When O6Pb2SnTi [P4/mmm] is calculated with DFT (r2SCAN), the cell volume per atom is 12.9 Å³ per atom.

We ran DFT (r2SCAN) on Cr2Pt2Ta3Ti [I4mm] and found that its formation enthalpy is -0.33 eV per atom.

When ordered Mg0.5Zn0.5Al2O4 [F-43m] (8 GPa) is calculated with MACE-MPA-0 (machine-learned potential), the cell volume per atom is 9.4 Å³ per atom.

We ran r²SCAN+D3(BJ) on InSb4Te7 [P-3m1] (+1.6% biaxial strain in the (0001) plane, other dimensions held) and found that its near-Fermi-level density of states (DOS, window half-width ≈ 0.4 eV) is 0.244 states/eV per atom, its strain energy per atom is 4.721 meV atom⁻¹ and its mean in-plane stress σ∥ (positive = tensile) is 1.373 GPa.